Computed values

CuGa5S8 (C2) by DFT (r2SCAN) → C<sub>46</sub> 0.2 GPa